Simulation summary

DFT-r2SCAN run on Sc4S3 (Cmmm) finished: heat of formation = -1.81 eV per atom
DFT-r2SCAN run on Y4AgSe3 (Cmmm), neutral missing yttrium atom (v_{Y}), in the yttrium-rich limit finished: formation energy = 1.58 eV